Ga3NPSb in C2, Te substituting for Sb, 1 in 5; PET-OMat-S (machine-learned potential); substitution energy: -0.23 eV
In₂PtY₆ in P-62m, substitutional lead on the indium site (PbIn), 1 in 6; r2SCAN; substitution energy: -0.37 eV
Sc₆As₂P₃S in P-1, substitutional yttrium on the scandium site (YSc) (next to 1 As, 3 P and 2 S), 1 in 18; HSE06 (remark: doubtful: it includes the strain energy of another functional's geometry); substitution energy: -0.23 eV
CuPt₂S₄ in P-1, substitutional tellurium on the sulfur site (TeS) (next to 2 Cu and 2 Pt), 1 in 24; r2SCAN; substitution energy: 0.59 eV
Ni₂RhIr in I-4m2, substitutional palladium on the rhodium site (PdRh), 1 in 9; r2SCAN+SOC (remark: doubtful: it includes the strain energy of another functional's geometry); substitution energy: 0.49 eV
AuMg₂Sr in Cmcm, substitutional lanthanum on the strontium site (LaSr), 1 in 8; r2SCAN; substitution energy: -0.15 eV
Ag₅Pd₇ in Pmm2, substitutional platinum on the palladium site (PtPd) (site 1 of 5), 1 in 21; optPBE-vdW (remark: doubtful: it includes the strain energy of another functional's geometry); substitution energy: 0.08 eV
Nb4InGaB2 in P-6m2, Ge substituting for In, 1 in 4; optB88-vdW (remark: doubtful: it includes the strain energy of another functional's geometry); substitution energy: -0.23 eV
Ag₂BaGeSe₄ in I222, substitutional tin on the germanium site (SnGe), 1 in 4; BEEF-vdW (remark: doubtful: it includes the strain energy of another functional's geometry); substitution energy: -0.11 eV
NiPtMoV in Pmmm, substitutional niobium on the vanadium site (Nb_{V}), 1 in 8; PBEsol; substitution energy: 0.04 eV
Sc₄Sr₃O₉ in R3, substitutional tin on the scandium site (SnSc) (site 2 of 4), 1 in 8; r2SCAN+D3(BJ); substitution energy: 6.79 eV
GaIn₇Se₄S₄ in P3m1, substitutional antimony on the sulfur site (SbS) (site 2 of 4), 1 in 12; PET-OMAD-S+D3(BJ) (machine-learned potential); substitution energy: 2.04 eV
Zn₂CdMgO₄ in I-4, substitutional copper on the cadmium site (CuCd), 1 in 5; PBEsol; substitution energy: 1.72 eV
Ba₃SiCl₂ in Immm, substitutional sulfur on the chlorine site (SCl), 1 in 10; r2SCAN+D3(BJ)+SOC (remark: doubtful: it includes the strain energy of another functional's geometry); substitution energy: 0.09 eV
WP2 in Cmc21, Zn substituting for W, 1 in 12; BLYP (remark: doubtful: it includes the strain energy of another functional's geometry); substitution energy: 2.43 eV
chalcopyrite CuGaSe2 in I-42d, Tl substituting for Ga, 1 in 8; AM05 (remark: doubtful: it includes the strain energy of another functional's geometry); substitution energy: 1.18 eV
ZnRhTi in P-3m1, substitutional niobium on the titanium site (NbTi), 1 in 12; MACE-MPA-0 (machine-learned potential); substitution energy: 0.79 eV
YbRh2Si2 in I4/mmm, Cu substituting for Rh, 1 in 10; MACE-MPA-0 (machine-learned potential); substitution energy: 1.77 eV
Y6As2PS3 in P-1, C substituting for S (site 2 of 2), 1 in 9; r2SCAN; substitution energy: 3.37 eV
In₃AgTi₁₂ in P4/mmm, substitutional lead on the indium site (PbIn) (site 2 of 2), 1 in 6; PET-OMat-S (machine-learned potential); substitution energy: 0.38 eV
Pd₂Si in P31m, substitutional arsenic on the palladium site (AsPd) (4-fold site), 1 in 18; r2SCAN; substitution energy: 3.32 eV
InGeTe in R-3m, substitutional aluminum on the indium site (AlIn), 1 in 8; r2SCAN+D3(BJ); substitution energy: -0.19 eV
InGaAl2N4 in I-42m, Si substituting for Al, 1 in 8; PBEsol; substitution energy: 1.59 eV
TaInMn₂O₆ in R3, substitutional sulfur on the oxygen site (SO) (site 1 of 2), 1 in 24; LDA (remark: doubtful: it includes the strain energy of another functional's geometry); substitution energy: 3.51 eV